Calculated properties

* θ-aluminium oxide, Hf_Al–V_Al center, charge 0, spin 1, on the Al site with 4 O at a mean 1.77 Å and the Al site with 4 O at a mean 1.77 Å, about Cs symmetry, nucleus: Al with 4 O at 1.75 to 1.79 Å, 3.19 Å from the atom with the most spin, mean of 2 alike: HSE06 hybrid DFT (remark: the ground state is unsure; the isotropic part lacks core polarization) isotropic hyperfine parameter a for ²⁷Al -1.76 MHz, ²⁷Al dipolar hyperfine coupling b (A_∥ = a_iso + 2b) 0.31 MHz
* wurtzite AlN (P63mc), C on N's site next to Mg on Al's site, charge +1, spin 1/2, about C1 symmetry, nucleus: Al with 3 N at 1.86 to 1.88 Å and 1 C at 1.93 Å, 1.93 Å from the atom with the most spin: PBEsol on HSE06 geometries (remark: this charge is never the stable one; the isotropic part lacks core polarization) isotropic hyperfine parameter a for ²⁷Al -20.4 MHz, ²⁷Al dipolar hyperfine coupling b (A_∥ = a_iso + 2b) -0.45 MHz
* rutile SnO2 (P42/mnm), Al on Sn's site next to N on O's site, charge -1, spin 1/2, about C2v symmetry, nucleus: Al with 5 O at 1.92 to 1.97 Å and 1 N at 2.03 Å, part of the defect, 2.03 Å from the atom with the most spin: DD-PBE0 on HSE06 geometries (remark: the isotropic part lacks core polarization) isotropic hyperfine parameter a for ²⁷Al -24.2 MHz, ²⁷Al dipolar hyperfine coupling b (A_∥ = a_iso + 2b) 0.59 MHz